Task: estimate the r2SCAN+rVV10 result for the band of the bend of CH bonded to two C and Hf (mixed with the C-C stretch of CH bonded to two C and Hf; the 4th highest in wavenumber of 6 such; 2 modes per cell) at the reacting site after the step Si-H* + HfCp(NMe2)3 → Si-Hf(C5H5)(NMe2)2* + HNMe2 on Si(100)-(2×1), with one H on each dimer atom (1.2 nm² cell) (remark: the product may have lower forms).
Answer: band composition (share of the assigned motion) 58 %

Task: estimate the r2SCAN+rVV10 result for the band of the twist of CH2 bonded to C and Si (mixed with the rock of CH3 bonded to C; the lower in wavenumber of 2 such; one mode per cell) at the reacting site after the step O-H* + Si(nPr)(OMe)3 → O-Si(nPr)(OMe)2* + MeOH on amorphous SiO2 with 4.1 OH per nm² (1.5 nm² cell) (remark: one small patch, and a learned potential made the glass; the product may have lower forms).
Answer: band composition (share of the assigned motion) 46 %